r2SCAN with HSE06 band edges run on Sr2BiScO6 (space group P21/c), Mg_Sc (remark: further charges may be stable) finished: ZPL (e⁻ capture at q = 0) = 2.85 eV, Franck–Condon shift for electron capture at charge 0 = 0.93 eV, mean energy of the phonons coupled to electron capture by a center of charge 0 = 52 meV, lower-bound Huang-Rhys factor for capture of an electron by the defect with charge 0 = 17.9, classical energy barrier to non-radiative electron capture by the defect in charge state 0 = 1.00 eV, luminescence peak if a centre of charge 0 captures an electron radiatively = 1.92 eV
r2SCAN+rVV10 with HSE06 band edges run on Zn(N3)2 (space group P21/c), C on N's site, site 4e at 0.41 0.57 0.82, in equilibrium with the phases into which the crystal would decompose finished: formation energy (charge +1, Fermi level at VBM) = 2.02 eV, formation energy (charge 0, Fermi level at VBM) = 1.09 eV, formation energy (charge -1, Fermi level at VBM) = 2.60 eV
r2SCAN+rVV10 run on HgCd3Se4 (100) (space group P-43m), Cd (out of HgCd) termination above 2 Se, from the bulk band edges finished: CBM depth below vacuum = 4.99 eV
r2SCAN run on KTlO (space group C2/m), (001) surface, ending in K over O finished: mean in-plane tensile surface stress = 0.3 N/m
r2SCAN+rVV10 with HSE06 band edges run on BiInS3 (space group Pnma), S_i, defect formation energy minimized over growth conditions (remark: further charges may be stable) finished: defect formation energy with E_F halfway between the VBM and CBM = 1.11 eV
r2SCAN+rVV10 run on C12H8Hg2I4N6 (space group P-1), (111) surface, ending in I (out of C2N2I) over I, from the bulk band edges finished: ionisation energy = 6.85 eV
r2SCAN run on SrTiVO5 (space group C2/c), (001) surface, ending in O over Ti and, on the other side, ending in O over SrVO finished: mean surface energy γ = 1.22 J m⁻², average of the principal surface stresses (mean of both faces, tension positive) = -2.0 N/m
r2SCAN run on YTi2Al4 (100) (space group I4/mmm), 2 Al termination above YTi2 finished: mean in-plane tensile surface stress = 2.1 N/m
r2SCAN+rVV10 with HSE06 band edges run on SrCa8As6 (space group R-3), La_Ca, Wyck. 6c, x/a = 0, y/b = 0, z/c = 0.33 (remark: further charges may be stable) finished: unpaired-spin count for q = +1 = 0.00, unpaired-spin count for q = 0 = 1
r2SCAN on a learned potential's paths run on Sc5HfN5 (space group C2/m), nitrogen vacancy hopping, path: the easiest finished: E_mig = 3.85 eV
HSE06 run on AgBi2Se3Cl (space group P21/m), V_Se, 2e site (0.69, 0.25, 0.59) (remark: further charges may be stable) finished: charge-state transition level (2+/0) referenced to the VBM = 0.69 eV, charge-state transition level (2+/0) under the CBM = 0.41 eV
r2SCAN run on Pb3O4 (space group Pbam), (010) surface, ending in Pb (out of PbO) over O (out of PbO) and O finished: mean in-plane tensile surface stress = 0.0 N/m
r2SCAN with HSE06 band edges run on Pb2SmAl3O8 (space group Pn-3m), Bi_Pb, defect formation energy minimized over growth conditions (remark: further charges may be stable; The perfect crystal gains by a distortion that a defect or a carrier set off in another calculation, so it is probably unstable at 0 K, and these numbers are for the undistorted form) finished: defect formation energy with E_F halfway between the VBM and CBM = 0.16 eV
r2SCAN+U run on GdTi0.625Sc0.375O3 (space group Pnma), chemically disordered alloy finished: cell volume per atom = 12.1 Å^3/atom
HSE06 run on In7Cr9S24 (space group Cm), (010) surface, ending in In over 2 S, InCr2S4, 2 S, Cr and CrS, from the bulk band edges finished: ionisation energy = 6.12 eV
r2SCAN with HSE06 band edges run on ZnSiAsP (space group Cc), Si_Zn, defect formation energy minimized over growth conditions finished: formation energy (charge +2, Fermi level at VBM) = -0.47 eV, formation energy (charge +1, Fermi level at VBM) = 0.76 eV, formation energy (charge 0, Fermi level at VBM) = 2.34 eV, formation energy (charge -1, Fermi level at VBM) = 4.39 eV, formation energy (charge -2, Fermi level at VBM) = 6.40 eV